1. intermetallic FePt2Hg (P4/mmm), (110) face, 8.1 Å slab: LDA density of states within about 0.2 eV of the Fermi level 0.721 states/eV per atom, largest spin moment on one atom 3.211 μB
2. In2NP, (100) film, thickness ≈ 8 Å, indices referred to the ordered cell, Sb substituted for the outermost P: LDA electron affinity 4.30 eV
3. Hf2SSe2Te (P3m1), neutral S-on-Se antisite (site 1 of 2), 24-atom cell, from the pure elements: r2SCAN+D3(BJ) formation energy -0.45 eV
4. hexagonal La2O3, F_{O} (4-fold site), sublattice concentration 1/18: r2SCAN (remark: doubtful: it includes the strain energy of another functional's geometry) substitution energy 1.00 eV